Task: estimate the LDA result for Ag1 Au1 In2 Zr8 (space group #12) (remark: doubtful: it includes the strain energy of another functional's geometry).
Answer: mixing energy relative to Zr$_4$AgIn and Zr$_4$AuIn in the Cmmm structure 0.133 meV/atom